First-principles data

compound & space group & case & method & remark & result & measured \\
\hline
Ti-Pt compound TiPt$_5$ & - & slab cut parallel to the (100) plane, approximately 10 Å thick, with Ir on the outermost Pt sites & r2SCAN & - & DOS within ~0.2 eV of E$_F$ 1.105 states/eV per atom & - \\
ZnAlSbTe & Cm, #8 & - & r2SCAN & - & average volume per atom 28.9 A^3/atom & - \\
TiBi2 & Fddd & (100) surface, 7.2 Å film & PBEsol & - & DOS within ~0.2 eV of E$_F$ 0.839 states/eV per atom & - \\
Hf$_3$Zr$_2$S$_5$Se$_5$ & Cm, #8 & atomically thin sheet, 2-layer stack & TASK & - & CBM depth below vacuum 4.79 eV & - \\
LiNbO3-type ZnSnO$_3$ & - & - & HSE06 & - & calculated band gap 3.15 eV & band gap = 3.4 eV \\
GdBi & Fm-3m & (001) surface, 15.7 Å film & r2SCAN & - & magnetization M 3.51 μB/atom & - \\
Sc2SnN & P63/mmc & (11-20) surface, 8.2 Å film & LDA & doubtful: it includes the strain energy of another functional's geometry & specific surface energy 1.76 J/m2 & - \\
PtAu8Ag6 & R-3 & - & PET-OMAD-S (machine-learned potential) & - & heat of formation 0.03 eV per atom & - \\
titanium tantalum niobium carbide Ti$_2$TaNbC$_2$ & P3m1, #156 & - & r2SCAN+D3(BJ)+SOC & - & DOS within ~0.4 eV of E$_F$ 0.654 states/eV per atom & - \\
Ta-W-Co compound TaWCo$_4$ & P6$_3$mc, #186 & - & r2SCAN & - & heat of formation 0.06 eV per atom & - \\
K2BeGeCl6 & R3 & - & PBEsol & - & conduction-band effective mass 0.86 m_0 & - \\
CsLiCdTe2 & I-4m2 & (100) surface, 4.6 Å film & r2SCAN & - & specific surface energy 0.29 J/m2 & - \\
hafnium titanium chromium nitride HfTi$_2$Cr$_2$N$_5$ & R3m, #160 & Zr$_{Ti}$ center (site 1 of 2), substituted fraction x = 1/8 & PBEsol & - & DOS within ~0.4 eV of E$_F$ 0.461 states/eV per atom; DOS spin polarization near E$_F$ 22.19 %; net magnetic moment of the simulation cell (spin only) 18.94 Bohr magnetons; largest local spin magnetic moment μ$_{spin}$ 2.194 Bohr magnetons & - \\
NiCu3 & C2/m & neutral Cu vacancy (site 1 of 3), 32-atom cell & r2SCAN+rVV10 & doubtful: the average over energy may be far from the value at the Fermi level itself, and can even change the other way & DOS within ~0.4 eV of E$_F$ 0.561 states/eV per atom & - \\
Ba-Mg-In compound Ba$_2$Mg$_6$In & C2/m, #12 & - & r2SCAN & - & lattice parameter along the a axis 10.78 Å; unit cell dimension b 6.943 Å; c 7.358 Å & - \\
magnesium zinc aluminum oxide MgZnAl$_4$O$_8$ & R3m, #160 & S$_{O}$ center (next to 2 Al, 1 Mg and 1 Zn), substituted fraction x = 1/16 & PBEsol & - & substitution energy E$_{sub}$ 5.09 eV & - \\
TaNb2ReS8 & Imm2 & P substituting for S (site 3 of 4), 1 in 16 & rev-vdW-DF2 & - & DOS within ~0.4 eV of E$_F$ 0.406 states/eV per atom & - \\
In4HgSe3 & Pmn21 & (110) surface, 12.0 Å film & PBEsol & - & calculated band gap 0.30 eV & - \\
W$_2$Mo$_2$STe$_7$ & P1, #1 & neutral Mo$_{i}$ center, 24-atom supercell, elemental reference states & r2SCAN & doubtful: it includes the strain energy of another functional's geometry & defect formation enthalpy ΔH$_f$ 3.20 eV & - \\
BaSr2CrF8 & P-1 & (110) surface, 7.1 Å film & r2SCAN & - & valence band maximum below the vacuum level 4.77 eV & - \\
ZrSbSe & Immm, #71 & - & PET-OMAD-S (machine-learned potential) & - & average volume per atom 22.6 A^3/atom & - \\
manganese platinum selenide MnPtSe$_4$ & C2/m, #12 & atomically thin sheet, 1-layer & TM & not the ground state & largest local spin magnetic moment μ$_{spin}$ 3.059 Bohr magnetons & - \\
orpiment (As$_2$S$_3$) & P2$_1$/c, #14 & Br$_{S}$ center (site 1 of 3), substituted fraction x = 1/24 & rSCAN & doubtful: it includes the strain energy of another functional's geometry & substitution energy E$_{sub}$ 0.87 eV & - \\
Au-Cu-Sn compound Au$_2$Cu$_2$Sn & P4/mbm, #127 & Pb$_{Sn}$ center, substituted fraction x = 1/6 & PBEsol & - & DOS within ~0.4 eV of E$_F$ 0.267 states/eV per atom & - \\